Computed values

r²SCAN predicts that CoRhIr2 in C2/m has a bulk modulus of 300 GPa. r2SCAN+U+rVV10 gives cubic C₃H₃LiMnO₆ in P2₁3, cubic a shear modulus of 12.3 GPa, a Young's modulus of 29.9 GPa, a Poisson ratio of 0.22, a density of 2.02 g/cm³, a hydrostatic bulk modulus of 17.7 GPa and a universal anisotropy index of 0.35. r2SCAN+rVV10 gives monoclinic Ta₂PtSe₄S₂ in C2/m, monoclinic an interband ε2 (0.5 eV) of 3.9, an interband ε2 (0.75 eV) of 5.1, an interband ε2 (1 eV) of 3.3, an interband ε2 (1.25 eV) of 3.2, an interband ε2 (1.5 eV) of 3.7 and an interband ε2 (2 eV) of 6.5. r²SCAN gives cubic Sc₄Rh₇Sb₆ in Im3̄m, cubic an interband ε2 (3 eV) of 17 and an interband ε2 (5 eV) of 7.3. r²SCAN gives orthorhombic GdYS₃ in Pnma, orthorhombic a mean electron mass of 0.44 m_e. r2SCAN+rVV10 predicts that orthorhombic La₆CoBi₂ in Amm2, orthorhombic has a sizes of spin moments (with spin-orbit coupling, Co) of 1.15 μB and a net spin moment (with spin-orbit coupling) of 1.37 μB per formula unit. r²SCAN gives hexagonal Ni in P6₃/mmc, hexagonal a nearest neighbours (Ni–Ni) of 2.46 Å. r²SCAN gives Sc2Cu2In in P4/mbm a states at the Fermi level per eV per atom of its element (Sc 3d) of 1.05, a states at the Fermi level per eV per atom of its element (Cu 3d) of 0.092, a states at the Fermi level per eV per atom of its element (In 5s) of 0.029 and a states at the Fermi level per eV per atom of its element (In 5p) of 0.39. r²SCAN gives triclinic Ba₃Te₄O₁₁ in P1̄, triclinic an elastic constant (C24) of -0.3 GPa, an elastic constant (C25) of -2.0 GPa, an elastic constant (C26) of -5.8 GPa, an elastic constant (C34) of -0.2 GPa, an elastic constant (C35) of 6.0 GPa and an elastic constant (C36) of 1.1 GPa. r²SCAN predicts that FeCo2 in P4/mmm has a reflectance (450 nm) of 51 %, a reflectance (550 nm) of 50 %, a reflectance (633 nm) of 51 % and a reflectance (650 nm) of 52 %. r²SCAN gives monoclinic Cs₄As₂O₇ in C2, monoclinic an energy above hull of 0.0 meV/atom, a cohesive energy of 3.99 eV/atom and a density of 4.64 g/cm³. r²SCAN predicts that orthorhombic CoGa₂Al₆ in Immm, orthorhombic has an absorption of a small sphere in water (400 to 700 nm) of 5.9 μm²/μm³ and an absorption of a small sphere in water (700 to 1350 nm) of 6.0 μm²/μm³. r2SCAN+rVV10 gives trigonal RbTlTeCl₆ in P3̄1c, trigonal a mean Bader charge (Rb) of 0.88 e, a mean Bader charge (Tl) of 0.79 e, a mean Bader charge (Te) of 1.85 e and a mean Bader charge (Cl) of -0.59 e. r2SCAN+U predicts that rhombohedral Ni₃TeO₆ in R3̄, rhombohedral has a distance to the next valence band of its spin of 0.02 eV. r2SCAN+U predicts that α-Mn₂V₂O₇ has a mean Bader charge (Mn) of 1.64 e, a mean Bader charge (V) of 2.30 e and a mean Bader charge (O) of -1.13 e. r²SCAN gives orthorhombic Pd₃PtB in Immm, orthorhombic a volume of 13.8 Å³/atom. r2SCAN+U predicts that SrCa7Mn5Ti3O23 in P1 has a volume of 11.2 Å³/atom. r²SCAN gives tetragonal ScCo₂Ga in P4/mmm, tetragonal an energy of formation of -0.28 eV/atom. r²SCAN gives monoclinic Ac₄FeOS₆ in Cm, monoclinic an electrons per atom (filled shells, O 2p) of 4.6, a band centre from the valence band top (filled shells, O 2p) of -3.74 eV, an electrons per atom (filled shells, S 3p) of 4.6 and a band centre from the valence band top (filled shells, S 3p) of -2.57 eV. r²SCAN predicts that orthorhombic Eu₂AuGe₃ in Fmmm, orthorhombic has a sizes of spin moments (with spin-orbit coupling, Eu) of 6.78 μB and a net spin moment (with spin-orbit coupling) of 13.93 μB per formula unit. r2SCAN+rVV10 gives tetragonal Fr₂AuI₅ in I4mm, tetragonal a field gradient Vzz (Fr) of 5.75 ×10²¹ V/m² and a field gradient's asymmetry (Fr) of 0.20. r2SCAN + spin-orbit coupling predicts that CrPd2Pt in P4/mmm has a magnetic anisotropy constant of -3.09 MJ/m³ and a magnetic anisotropy energy of -1.1 meV per magnetic atom. HSE06 predicts that Al2HfO5 in Cmcm has a theoretical band gap of 6.82 eV. r2SCAN shifted to the HSE06 gap + spin-orbit coupling predicts that rhombohedral RaSrBiI in R3m, rhombohedral has a theoretical onset above band gap of 0.09 eV, an onset of direct absorption at 10 per μm of 1.79 eV, a direct absorption at 589 nm of 15 per μm and an efficiency of an ideal solar cell 0.5 μm thick by direct absorption of 29.8 %.